* atomic I on Cl-precovered Ir(111) (7.8 Cl/nm²), 1.03 nm² surface supercell: rev-vdW-DF2 (remark: the layer rearranges into a higher form than its reference, and a lower one may exist; the search may have missed a lower arrangement of the layer) net Bader charge on the adsorbate 0.17 e, work function change on adsorption -0.23 eV, highest harmonic wavenumber of the adsorbate 132 cm-1
* amorphous Ga-Zn-O with Ga:Zn = 5:1, Ga atom (bonded to 4 O at 1.83 to 1.89 Å) (the higher in coupling of 2 such), defect-free quenched configuration #3: HSE06 on r²SCAN geometries (remark: such values missed their lab check; a learned potential made the glass) quadrupole coupling C_Q of ⁷¹Ga 23.7 MHz
* a single Ag adatom on bare MgO(100): r²SCAN+rVV10 (remark: this method missed its lab check on metal adatoms) adsorption energy from the free atom (negative if bound) -0.753 eV
* HfO2 (Pca21), Si on Hf's site next to interstitial H, charge 0, spin 1/2, about C1 symmetry, nucleus: O with 1 Si at 1.64 Å and 2 Hf at 2.12 to 2.23 Å, 1.64 Å from the atom with the most spin: DD-PBE0 on HSE06 geometries (remark: this charge is never the stable one; the electron may be partly the host's own) isotropic ¹⁷O hyperfine coupling a -25.6 MHz, axial ¹⁷O hyperfine coupling b (A∥ = a + 2b) -5.67 MHz, quadrupole coupling eQVzz/h of ¹⁷O 3.28 MHz, net spin on the atom (in its Voronoi cell) 0.032 electrons
* the reaction (MeCp)* → cyclo[C(CH2)CHCHCHCH]* + H* on Hf/N-terminated HfN(100): rev-vdW-DF2 C-H distance in the transition state (breaking bond) 1.63 Å, magnitude of the transition state's imaginary frequency (rigid slab) 1033 cm-1, net Bader charge on the adsorbate in the transition state -1.19 e, zero-point correction to the forward barrier -0.17 eV
* diamond (C), defect pair of N at a substitutional site and Sn at a substitutional site (NC–SnC), charge 0, spin 1/2, about Cs symmetry, nucleus: N with 2 C at 1.41 Å and 1 Sn at 1.85 Å, part of the defect, 2.01 Å from the atom with the most spin: HSE isotropic ¹⁴N hyperfine coupling a 130 MHz, axial ¹⁴N hyperfine coupling b (A∥ = a + 2b) 10.2 MHz, quadrupole coupling eQVzz/h of ¹⁴N 3.99 MHz, field-gradient asymmetry η 0.85, net spin on the atom (in its Voronoi cell) 0.194 electrons, net s spin on the atom (in its PAW sphere) 0.041 electrons
* zinc-blende GaP (F-43m), Co migration by the interstitial mechanism, path: the lowest for long-range travel, charge +1: r²SCAN (remark: a rival form or path lies close; not checked against measurements) lowest principal value of the saddle's elastic dipole less the ground state's orientation average (positive if it expands the crystal) 1.9 eV, middle principal value of the saddle's elastic dipole less the ground state's orientation average (positive if it expands the crystal) 2.8 eV, highest principal value of the saddle's elastic dipole less the ground state's orientation average (positive if it expands the crystal) 3.5 eV
* near-interface V_Ge in a SiO2/Si0.5Ge0.5(001) stack (Si0.5Ge0.5 strained to the Si lattice), depth in Si0.5Ge0.5 = 2.0 Å relative to interface 2, first-shell neighbours 1×Ge, 3×Si: HISS (remark: one site in one model; one charge is only metastable; the defect moves or rebonds away from this site; includes a wider rearrangement of the stack; its rebonding leaves an atom further out short of a bond; not converged with the cell's size; the same calculation in HSE06 missed its lab check) transition level above valence band of Si0.5Ge0.5 (0/-3) 1.20 eV